Calculations on Ag5Ba3 in Cmcm, no. 63 with r²SCAN yield a shortest Ag–Ag distance of 2.80 Å and a Ba–Ag nearest-neighbor distance of 3.45 Å.
With r²SCAN, we obtain for AgNi4Y in F-43m, no. 216 an unscreened intraband plasma energy of 3.13 eV, a lowest plasmon excitation energy of 10.18 eV, a Q_LSP (−ε′/ε″) at 633 nm of 0.46, an opaque-surface solar absorptance α_sol of 37 %, a luminous transmittance of a 10 nm thick film of 25 % and an interband ε2 averaged over 800–2500 nm of 48.